First-principles data

Si(100)-(2×1):H,NH₂ (one of each per dimer, NH₂ at the same end of every dimer in a row), band of the rock of NH2 bonded to Si (4 modes per cell) at the reacting site before the step N-H* + MoO2Cl2 → N-MoO2Cl* + HCl, cell covering 1.2 square nanometres; r2SCAN+rVV10; harmonic wavenumber of the band's lowest mode 851 cm-1; harmonic wavenumber of the band's highest mode 865 cm-1
(101) facet of SiO₂ (α-cristobalite) terminated by NH₂ at an areal density of 4.9 nm⁻², band of the wag of CH2 bonded to C and N (mixed with the umbrella of CH3 bonded to C; 3 modes per cell) at the reacting site after the step N-H* + Hf(NEtMe)4 → N-Hf(NEtMe)3* + HNEtMe, cell covering 1.6 square nanometres; r2SCAN+rVV10 (remark: such values missed their lab check in r2SCAN+rVV10; one of several forms of this termination; the product may have lower forms); harmonic wavenumber of the band's lowest mode 1363 cm-1; harmonic wavenumber of the band's highest mode 1376 cm-1